First-principles data

We ran hybrid DFT (HSE06) on the Hf-Co compound Hf₂Co₇ (C2/m) (remark: doubtful: it relaxed to a cell whose proportions differ from the given one's by over 8%) and found that its volume is 13.9 Å³ per atom.
When Zr₂CuAsP (P3m1) (at 2.5 gigapascals) is calculated with hybrid DFT (HSE06) (remark: doubtful: the run may have ended in a false, metastable or unconverged electronic or spin state), the density of states within about 0.2 eV of the Fermi level is 0.410 states/eV per atom.
We ran HSEsol on magnesium cadmium zinc sulfide (MgCd₂ZnS₄) (P4̄2m) and found that its calculated smallest direct gap is 2.787 eV and its hole mass (harmonic mean over directions) is 0.456 m_e.
When PdS₆Br₂ (P1̄) (uniaxial [001] strain of -0.5%) is calculated with DFT-LDA, the mean electron mass is 1.07 electron masses.